First-principles data

crystal & symmetry & theory & result \\
\hline
CrMn2Fe5 & I4/mmm, tetragonal & DFT (r2SCAN) & free-carrier plasma energy without interband screening 4.02 eV; first (lowest) plasmon energy 9.00 eV; −Re(ε)/Im(ε) at a wavelength of 633 nm 0.23; solar-weighted absorptance of an optically thick sample 38 %; luminous transmittance of a 10 nm thick film 24 %; width of the energy range where the principal components of Re ε differ in sign 0.00 eV \\
La3MgO & Pm-3m, cubic & r2SCAN+rVV10 & free-carrier plasma energy without interband screening 4.47 eV; first (lowest) plasmon energy 5.61 eV; −Re(ε)/Im(ε) at a wavelength of 633 nm 0.60; solar-weighted absorptance of an optically thick sample 37 %; luminous transmittance of a 10 nm thick film 28 %; mean imaginary part of the interband dielectric function from 800 to 2500 nm 25 \\
Sr3Au4Ga2 & C2/m & DFT (r2SCAN) & free-carrier plasma energy without interband screening 3.35 eV; minimum Drude plasma frequency over polarization directions 2.55 eV; first (lowest) plasmon energy 8.65 eV; −Re(ε)/Im(ε) at a wavelength of 633 nm 0.43; solar-weighted absorptance of an optically thick sample 39 %; luminous transmittance of a 10 nm thick film 36 % \\
ScAgAuIn & F-43m, cubic & DFT (r2SCAN) & free-carrier plasma energy without interband screening 4.91 eV; first (lowest) plasmon energy 11.50 eV; −Re(ε)/Im(ε) at a wavelength of 633 nm 0.38; solar-weighted absorptance of an optically thick sample 43 %; luminous transmittance of a 10 nm thick film 28 %; mean imaginary part of the interband dielectric function from 800 to 2500 nm 23 \\
Er3Pt4 & R-3, rhombohedral & DFT (r2SCAN) & free-carrier plasma energy without interband screening 3.05 eV; minimum Drude plasma frequency over polarization directions 2.92 eV; first (lowest) plasmon energy 13.05 eV; −Re(ε)/Im(ε) at a wavelength of 633 nm 0.06; solar-weighted absorptance of an optically thick sample 41 %; luminous transmittance of a 10 nm thick film 23 % \\
Ca2Ru2Si2B & C2/m, monoclinic & DFT (r2SCAN) & free-carrier plasma energy without interband screening 3.17 eV; minimum Drude plasma frequency over polarization directions 2.32 eV; first (lowest) plasmon energy 16.03 eV; solar-weighted absorptance of an optically thick sample 53 %; luminous transmittance of a 10 nm thick film 35 %; width of the energy range where the principal components of Re ε differ in sign 0.00 eV \\
Mg2Ag2Al & C2/c & DFT (r2SCAN) & free-carrier plasma energy without interband screening 6.43 eV; minimum Drude plasma frequency over polarization directions 5.88 eV; first (lowest) plasmon energy 11.57 eV; −Re(ε)/Im(ε) at a wavelength of 633 nm 0.28; solar-weighted absorptance of an optically thick sample 29 %; luminous transmittance of a 10 nm thick film 14 % \\
Ti2NbRh2Al5 & P4/mbm, tetragonal & DFT (r2SCAN) & free-carrier plasma energy without interband screening 1.99 eV; first (lowest) plasmon energy 17.25 eV; solar-weighted absorptance of an optically thick sample 44 %; luminous transmittance of a 10 nm thick film 22 %; width of the energy range where the principal components of Re ε differ in sign 0.00 eV; mean imaginary part of the interband dielectric function from 800 to 2500 nm 42 \\
Ca2Cu2Ag & C2/c, monoclinic & DFT (r2SCAN) & free-carrier plasma energy without interband screening 3.92 eV; minimum Drude plasma frequency over polarization directions 3.71 eV; first (lowest) plasmon energy 8.65 eV; −Re(ε)/Im(ε) at a wavelength of 633 nm 1.1; solar-weighted absorptance of an optically thick sample 28 %; luminous transmittance of a 10 nm thick film 44 % \\
Ba3Bi2ScO9 & P-3m1, trigonal & DFT (r2SCAN) & free-carrier plasma energy without interband screening 1.90 eV; minimum Drude plasma frequency over polarization directions 0.87 eV; first (lowest) plasmon energy 0.94 eV; onset of interband transitions 1.42 eV; extent of the optically clear region above the plasmon energy 0.48 eV; solar-weighted absorptance of an optically thick sample 81 % \\
Sr4Ga3Al & Pmm2, orthorhombic & DFT (r2SCAN) & free-carrier plasma energy without interband screening 2.84 eV; minimum Drude plasma frequency over polarization directions 1.95 eV; first (lowest) plasmon energy 10.47 eV; −Re(ε)/Im(ε) at a wavelength of 633 nm 0.01; solar-weighted absorptance of an optically thick sample 52 %; luminous transmittance of a 10 nm thick film 38 % \\
La3NiPd2Sn3 & P-62m, hexagonal & DFT (r2SCAN) & free-carrier plasma energy without interband screening 2.00 eV; minimum Drude plasma frequency over polarization directions 1.56 eV; first (lowest) plasmon energy 13.06 eV; solar-weighted absorptance of an optically thick sample 46 %; luminous transmittance of a 10 nm thick film 24 %; width of the energy range where the principal components of Re ε differ in sign 0.00 eV \\
MgRh2Ge2 & I4/mmm, tetragonal & DFT (r2SCAN) & free-carrier plasma energy without interband screening 4.73 eV; minimum Drude plasma frequency over polarization directions 4.26 eV; first (lowest) plasmon energy 15.57 eV; solar-weighted absorptance of an optically thick sample 45 %; luminous transmittance of a 10 nm thick film 23 %; width of the energy range where the principal components of Re ε differ in sign 0.00 eV \\
VWMo & C2/m, monoclinic & DFT (r2SCAN) & free-carrier plasma energy without interband screening 6.73 eV; minimum Drude plasma frequency over polarization directions 6.60 eV; first (lowest) plasmon energy 11.03 eV; −Re(ε)/Im(ε) at a wavelength of 633 nm 0.01; solar-weighted absorptance of an optically thick sample 35 %; luminous transmittance of a 10 nm thick film 16 % \\
Sr2CaGe2N2 & P2_1/m, monoclinic & DFT (r2SCAN) & free-carrier plasma energy without interband screening 2.37 eV; minimum Drude plasma frequency over polarization directions 0.51 eV; first (lowest) plasmon energy 1.36 eV; extent of the optically clear region above the plasmon energy 0.27 eV; solar-weighted absorptance of an optically thick sample 69 %; luminous transmittance of a 10 nm thick film 55 % \\
HoSb & Fm-3m & r2SCAN+rVV10 & free-carrier plasma energy without interband screening 2.45 eV; first (lowest) plasmon energy 15.47 eV; solar-weighted absorptance of an optically thick sample 60 %; luminous transmittance of a 10 nm thick film 36 %; mean imaginary part of the interband dielectric function from 800 to 2500 nm 9.0 \\
ZrRhPdAl & F-43m & DFT (r2SCAN) & free-carrier plasma energy without interband screening 4.32 eV; first (lowest) plasmon energy 15.33 eV; solar-weighted absorptance of an optically thick sample 47 %; luminous transmittance of a 10 nm thick film 39 %; mean imaginary part of the interband dielectric function from 800 to 2500 nm 32 \\
ScMgRh & I4mm & DFT (r2SCAN) & free-carrier plasma energy without interband screening 1.93 eV; minimum Drude plasma frequency over polarization directions 1.79 eV; first (lowest) plasmon energy 11.86 eV; solar-weighted absorptance of an optically thick sample 44 %; luminous transmittance of a 10 nm thick film 35 %; width of the energy range where the principal components of Re ε differ in sign 0.00 eV \\
YMgPdZn & F-43m, cubic & DFT (r2SCAN) & free-carrier plasma energy without interband screening 5.79 eV; first (lowest) plasmon energy 2.49 eV; extent of the optically clear region above the plasmon energy 0.00 eV; −Re(ε)/Im(ε) at a wavelength of 633 nm 1.4; solar-weighted absorptance of an optically thick sample 32 %; luminous transmittance of a 10 nm thick film 62 % \\
La2YSi2 & P4/mbm & DFT (r2SCAN) & free-carrier plasma energy without interband screening 1.99 eV; minimum Drude plasma frequency over polarization directions 1.89 eV; first (lowest) plasmon energy 13.19 eV; solar-weighted absorptance of an optically thick sample 49 %; luminous transmittance of a 10 nm thick film 28 %; width of the energy range where the principal components of Re ε differ in sign 0.00 eV \\
Hf2Ni2Al & Cmmm, orthorhombic & DFT (r2SCAN) & free-carrier plasma energy without interband screening 4.67 eV; minimum Drude plasma frequency over polarization directions 3.28 eV; first (lowest) plasmon energy 16.10 eV; −Re(ε)/Im(ε) at a wavelength of 633 nm 0.01; solar-weighted absorptance of an optically thick sample 41 %; luminous transmittance of a 10 nm thick film 27 % \\
Sc4Mg3Cu & P4/mmm, tetragonal & DFT (r2SCAN) & free-carrier plasma energy without interband screening 3.68 eV; minimum Drude plasma frequency over polarization directions 2.50 eV; first (lowest) plasmon energy 12.28 eV; −Re(ε)/Im(ε) at a wavelength of 633 nm 0.46; solar-weighted absorptance of an optically thick sample 39 %; luminous transmittance of a 10 nm thick film 36 % \\
Pd4Pt15Ag & P4/mmm & DFT (r2SCAN) & free-carrier plasma energy without interband screening 5.97 eV; minimum Drude plasma frequency over polarization directions 5.47 eV; −Re(ε)/Im(ε) at a wavelength of 633 nm 1.1; solar-weighted absorptance of an optically thick sample 20 %; luminous transmittance of a 10 nm thick film 19 %; width of the energy range where the principal components of Re ε differ in sign 0.00 eV \\
LaMgPt & Pnma & DFT (r2SCAN) & free-carrier plasma energy without interband screening 3.36 eV; minimum Drude plasma frequency over polarization directions 2.57 eV; first (lowest) plasmon energy 12.11 eV; −Re(ε)/Im(ε) at a wavelength of 633 nm 0.25; solar-weighted absorptance of an optically thick sample 40 %; luminous transmittance of a 10 nm thick film 31 % \\